Simulation summary

Calculations on interstitial fluorine in a stack of amorphous Al2O3 sandwiched between Ru(0001) electrodes (interface 2, 3.5 Å on the electrode side, density per area 10.5×10¹³ cm⁻²) with DFT-PBEsol (remark: one site in one model; only its sign was checked against measurements) yield an electron barrier shift (positive for an increase in effective work function) of -0.06 eV.